Calculated properties

Crystal  Case  Functional  Remark  Result
Al-terminated Ni2Al3(10-11) under thermal ALD of Ni2Al3 with Ni(C3H5)(C5H5), Al(CH3)2Cl and H2 pulses in that sequence  doses: 10 Pa for 2 s then 100 Pa for 10 s then 100 Pa for 10 s, with 5 s purges  a mean-field microkinetic model on RPBE//rev-vdW-DF2 (worse than guessing on published processes)  this model missed its lab check; growth from the precursor alone may be false; the model has no sink for the precursor's carbon, so any that stays limits growth; the cycles deposit an excess of the co-reactant's metal, with solid C favoured; the co-reactant alone keeps depositing its own metal  net GPC (Al, 300 °C) 3.0 atoms/nm²; net GPC (Ni, 300 °C) 0.00 atoms/nm²
thermal ALD of NiAl on Al-terminated NiAl(100) from Ni(dmap)2, then AlH3(N(CH3)3)  doses: 10 Pa for 2 s then 100 Pa for 10 s, with 5 s purges, dmap: 1-dimethylamino-2-propoxide  a mean-field microkinetic model on RPBE//rev-vdW-DF2 (worse than guessing on published processes)  this model missed its lab check; growth from the precursor alone may be false; the precursor already loosens a ligand as it lands; the model has no sink for the precursor's carbon, so any that stays limits growth; saturation is unsure, as dense layers rebuild the surface; unlimited, CVD-like growth from an endless supply of gas, off the film's composition, with solid C favoured; the co-reactant alone keeps depositing its own metal; the precursor alone deposits more if its residues can form a compound  net GPC (Al, 300 °C) 1e+06 atoms/nm²; net GPC (Ni, 300 °C) 1400 atoms/nm²
thermal ALD of CuAl2 on Al-terminated θ-CuAl2(001) from [Cu(Me-amd)]2, then Al(CH3)2Cl, then H2  doses: 10 Pa for 2 s then 100 Pa for 10 s then 100 Pa for 10 s, with 5 s purges, Me-amd: N,N'-dimethylacetamidinate  a mean-field microkinetic model on optB88-vdW//rev-vdW-DF2 (worse than guessing on published processes)  this model missed its lab check; growth from the precursor alone may be false; the precursor already loosens a ligand as it lands; the model has no sink for the precursor's carbon, so any that stays limits growth; saturation is unsure, as dense layers rebuild the surface; self-limited growth, off the film's composition, with solid AlN favoured; not yet steady  net GPC (Al, 300 °C) 0.085 atoms/nm²; net GPC (Cu, 300 °C) 0.16 atoms/nm²